Computed values

ZrMnZn4 (F-43m), neutral manganese-on-zinc antisite defect, 24 atoms/cell by DFT-PBEsol => DOS near E_F (about ±0.4 eV) 0.540 states/eV per atom, electron spin polarization in an energy window around E_F -76.75 %, total magnetic moment per cell 8.997 μ_B, largest local spin magnetic moment μ_spin 2.715 μ_B